| formula | system | functional | remark | energy of the heaped or upright form less the flat-lying form [eV] |
|---|---|---|---|---|
| Ti_6/θ-TaN(0001)-Ta (clean surface, Ta-terminated) | non-reacted adsorption configuration | RPBE | the same calculation in r2SCAN+rVV10 missed its lab check; a larger cell may hold a lower, longer shape | 1.10 |